* film of orthorhombic Cu$_{2}$ZnSiS$_{4}$ (010) on tetragonal Cu$_{2}$CdSiTe$_{4}$ (103): r2SCAN+rVV10 with HSE06 band edges valence offset (film less substrate) -0.923 eV, conduction offset (film less substrate) 0.637 eV
* trigonal Nd$_{2}$O$_{3}$ (0001) grown on hexagonal MoS$_{2}$ (0001): r2SCAN+rVV10 work of separation 0.348 J/m², shortest distance across 3.08 Å, interface dipole -0.0478 eV
* Ga$_{3}$FeMn$_{4}$ (0001) (P$\bar{3}$1m, #162): r2SCAN meta-GGA surface energy 1.46 J/m2
* spinel ZnGa2O4 (Fd-3m): derived from HSE06 and from an estimate of the branch point (r2SCAN) shifted height of the branch point above the conduction-band bottom -0.422 eV
* Cd$_{3}$Na$_{2}$Cl$_{8}$ (R$\bar{3}$m, #166): DD-RSH-CAM with spin-orbit coupling calculated excess of the least direct gap over the band gap by DD-RSH-CAM 0.00 eV
* film of triclinic In$_{4}$Sn$_{3}$O$_{12}$ (001) on tetragonal CuBSe$_{2}$ (101): r2SCAN+rVV10 with HSE06 band edges valence offset (film less substrate) -2.68 eV, conduction offset (film less substrate) -2.25 eV
* cubic TiRe (110) grown on tetragonal AgInSe$_{2}$ (101), coincidence cell 2: r2SCAN+rVV10 shortest distance across 2.43 Å, interface dipole -0.0235 eV
* orthorhombic P (010) grown on hexagonal MoSe$_{2}$ (0001): r2SCAN+rVV10 work of separation 0.376 J/m², shortest distance across 3.47 Å, interface dipole 0.0826 eV
* Ta$_{2}$Ba$_{3}$O$_{8}$ (R$\bar{3}$m, #166): HSE06 hybrid DFT calculated band gap 6.06 eV
* P-6m2 ZrTe(10-10) on Fm-3m Ir(100): r2SCAN+rVV10 work of separation 2.40 J/m², shortest distance across 2.62 Å, contact potential -1.08 eV
* hexagonal Ti$_{2}$AlC (0001) contact to orthorhombic Ag$_{3}$PSe$_{4}$ (010): r2SCAN+rVV10 with HSE06 band edges (remark: this method failed a lab check: a barrier's change between two metals on one substrate) electron barrier 0.241 eV, hole barrier 1.09 eV
* rhombohedral Y$_{2}$C (0001) grown on tetragonal Ta$_{2}$Si (101): r2SCAN+rVV10 work of separation 2.85 J/m², shortest distance across 2.88 Å, contact potential -0.0439 eV